[transition-state theory on optB88-vdW//r2SCAN+rVV10 (no better than guessing on published processes)] bare copper(111) versus amorphous HfO2, OH coverage 6.7 nm⁻², initial uptake of MoO2Cl2 after the inhibitor acetylacetone (enol) (100 Pa; a full layer wherever it stays), p_precursor = 10 Pa (remark: r2SCAN+rVV10 missed its lab check on sticking probabilities; first steps on ideal surfaces, not a film's selectivity; one patch of a glass that a learned potential made; the limits are for a further step that takes 1 s or no time; this approach missed its lab check on selectivity; uptake on Cu(111) is rough; uptake on HfO2 is rough): lower limit of log10 r_uptake(Cu(111)) − log10 r_uptake(HfO2) at 250 °C = 1.7, upper limit of the common logarithm of the uptake rate on Cu(111) divided by that on HfO2, 250 °C = 7.4